Computed values

CaAu₆Zn₃ (No. 1) by r²SCAN → average partial charge on calcium by Bader partitioning 1.48 e, average partial charge on gold by Bader partitioning -0.49 e, average partial charge on zinc by Bader partitioning 0.48 e
MoRh₂Ir (No. 38) by r²SCAN → average partial charge on molybdenum by Bader partitioning 1.10 e, average partial charge on rhodium by Bader partitioning -0.28 e, average partial charge on iridium by Bader partitioning -0.54 e
Ti₄TaIr₅ (No. 123) by r²SCAN → average partial charge on titanium by Bader partitioning 1.54 e, average partial charge on tantalum by Bader partitioning 1.29 e, average partial charge on iridium by Bader partitioning -1.49 e
CsLuCuSe₃ (No. 11) by r²SCAN+rVV10 → average partial charge on cesium by Bader partitioning 0.80 e, average partial charge on lutetium by Bader partitioning 1.89 e, average partial charge on copper by Bader partitioning 0.45 e, average partial charge on selenium by Bader partitioning -1.05 e
CsRbSiTe₂Se (No. 12) by r²SCAN+rVV10 → average partial charge on cesium by Bader partitioning 0.78 e, average partial charge on rubidium by Bader partitioning 0.80 e, average partial charge on silicon by Bader partitioning 1.46 e, average partial charge on tellurium by Bader partitioning -0.92 e, average partial charge on selenium by Bader partitioning -1.21 e
LiZrPt (No. 63) by r²SCAN → average partial charge on lithium by Bader partitioning 0.84 e, average partial charge on zirconium by Bader partitioning 1.61 e, average partial charge on platinum by Bader partitioning -2.44 e
C18H20O4 (P-1) by r²SCAN+rVV10 → average partial charge on carbon by Bader partitioning 0.20 e, average partial charge on hydrogen by Bader partitioning 0.04 e, average partial charge on oxygen by Bader partitioning -1.12 e
C₅H₁₀Cl₂O₂ (No. 9) by r²SCAN+rVV10 → average partial charge on carbon by Bader partitioning 0.25 e, average partial charge on hydrogen by Bader partitioning 0.18 e, average partial charge on oxygen by Bader partitioning -1.21 e, average partial charge on chlorine by Bader partitioning -0.30 e
TlAgZrF6 (P312) by r²SCAN → average partial charge on thallium by Bader partitioning 0.93 e, average partial charge on silver by Bader partitioning 0.81 e, average partial charge on zirconium by Bader partitioning 2.87 e, average partial charge on fluorine by Bader partitioning -0.77 e
PdPtCu₂ (No. 123) by r²SCAN → average partial charge on palladium by Bader partitioning -0.16 e, average partial charge on platinum by Bader partitioning -0.52 e, average partial charge on copper by Bader partitioning 0.34 e
Ba₂AgGeSi₂ (No. 69) by r²SCAN → average partial charge on barium by Bader partitioning 1.25 e, average partial charge on silver by Bader partitioning -0.50 e, average partial charge on germanium by Bader partitioning -0.86 e, average partial charge on silicon by Bader partitioning -0.57 e
Ba₂Au₆GaSi (No. 225) by r²SCAN → average partial charge on barium by Bader partitioning 1.43 e, average partial charge on gold by Bader partitioning -0.76 e, average partial charge on gallium by Bader partitioning 0.56 e, average partial charge on silicon by Bader partitioning 1.15 e
ZrPdAl (No. 63) by r²SCAN → average partial charge on zirconium by Bader partitioning 1.56 e, average partial charge on palladium by Bader partitioning -2.38 e, average partial charge on aluminum by Bader partitioning 0.82 e
sodium tetraiodoaluminate (NaAlI₄) (No. 62) by r²SCAN+rVV10 → average partial charge on sodium by Bader partitioning 0.88 e, average partial charge on aluminum by Bader partitioning 2.19 e, average partial charge on iodine by Bader partitioning -0.77 e
Cs₂Mg₃SnAs₄ (No. 8) by r²SCAN+rVV10 → average partial charge on cesium by Bader partitioning 0.73 e, average partial charge on magnesium by Bader partitioning 1.58 e, average partial charge on tin by Bader partitioning 0.69 e, average partial charge on arsenic by Bader partitioning -1.73 e
ZrPd₄Zn₂In (No. 123) by r²SCAN → average partial charge on zirconium by Bader partitioning 1.74 e, average partial charge on palladium by Bader partitioning -0.76 e, average partial charge on zinc by Bader partitioning 0.30 e, average partial charge on indium by Bader partitioning 0.70 e
SrPt2ZnAl (I-4m2) by r²SCAN → average partial charge on strontium by Bader partitioning 1.42 e, average partial charge on platinum by Bader partitioning -1.83 e, average partial charge on zinc by Bader partitioning 0.40 e, average partial charge on aluminum by Bader partitioning 1.84 e
CsRbKSb (No. 164) by r²SCAN+rVV10 → average partial charge on cesium by Bader partitioning 0.63 e, average partial charge on rubidium by Bader partitioning 0.67 e, average partial charge on potassium by Bader partitioning 0.70 e, average partial charge on antimony by Bader partitioning -2.00 e
CaYNb₂O₇ (No. 74) by r²SCAN → average partial charge on calcium by Bader partitioning 1.62 e, average partial charge on yttrium by Bader partitioning 2.28 e, average partial charge on niobium by Bader partitioning 2.73 e, average partial charge on oxygen by Bader partitioning -1.34 e
Yb2Tl (Pnma) by r²SCAN → average partial charge on ytterbium by Bader partitioning 1.11 e, average partial charge on thallium by Bader partitioning -2.22 e
C15 LaOs₂ (No. 227) by r²SCAN → average partial charge on lanthanum by Bader partitioning 1.41 e, average partial charge on osmium by Bader partitioning -0.70 e
C2H10Ce2F10N2 (C2/c) by r²SCAN+rVV10 → average partial charge on nitrogen by Bader partitioning -1.16 e, average partial charge on hydrogen by Bader partitioning 0.35 e, average partial charge on cerium by Bader partitioning 2.69 e, average partial charge on carbon by Bader partitioning 0.30 e, average partial charge on fluorine by Bader partitioning -0.71 e
NaCa₅O₆ (No. 12) by r²SCAN → average partial charge on sodium by Bader partitioning 0.85 e, average partial charge on calcium by Bader partitioning 1.53 e, average partial charge on oxygen by Bader partitioning -1.42 e
Ca₂Pt₂AsP (No. 26) by r²SCAN → average partial charge on calcium by Bader partitioning 1.45 e, average partial charge on platinum by Bader partitioning -0.83 e, average partial charge on arsenic by Bader partitioning -0.79 e, average partial charge on phosphorus by Bader partitioning -0.46 e
HfVRh₄Zn₂ (No. 123) by r²SCAN → average partial charge on hafnium by Bader partitioning 1.73 e, average partial charge on vanadium by Bader partitioning 1.27 e, average partial charge on rhodium by Bader partitioning -0.89 e, average partial charge on zinc by Bader partitioning 0.28 e
Cs₃LaSb₂Te₆ (No. 12) by r²SCAN+rVV10 → average partial charge on cesium by Bader partitioning 0.75 e, average partial charge on lanthanum by Bader partitioning 1.74 e, average partial charge on antimony by Bader partitioning 0.75 e, average partial charge on tellurium by Bader partitioning -0.91 e
La₅Ag₂Zn (No. 140) by r²SCAN → average partial charge on lanthanum by Bader partitioning 0.89 e, average partial charge on silver by Bader partitioning -1.48 e, average partial charge on zinc by Bader partitioning -1.51 e
KTlAl₂Cl₈ (No. 148) by r²SCAN+rVV10 → average partial charge on potassium by Bader partitioning 0.89 e, average partial charge on thallium by Bader partitioning 0.82 e, average partial charge on aluminum by Bader partitioning 2.46 e, average partial charge on chlorine by Bader partitioning -0.83 e
Mg₂Pd₂In (No. 166) by r²SCAN → average partial charge on magnesium by Bader partitioning 1.55 e, average partial charge on palladium by Bader partitioning -1.51 e, average partial charge on indium by Bader partitioning -0.07 e
C₆H₈CuN₁₀O₂ (No. 14) by r²SCAN+rVV10 → average partial charge on copper by Bader partitioning 1.24 e, average partial charge on carbon by Bader partitioning 1.01 e, average partial charge on oxygen by Bader partitioning -1.21 e, average partial charge on nitrogen by Bader partitioning -0.64 e, average partial charge on hydrogen by Bader partitioning 0.19 e
LaPd₅P₂ (No. 71) by r²SCAN → average partial charge on lanthanum by Bader partitioning 1.69 e, average partial charge on palladium by Bader partitioning -0.23 e, average partial charge on phosphorus by Bader partitioning -0.28 e
Ti₂Nb₅Mo (No. 139) by r²SCAN → average partial charge on titanium by Bader partitioning 0.80 e, average partial charge on niobium by Bader partitioning -0.16 e, average partial charge on molybdenum by Bader partitioning -0.81 e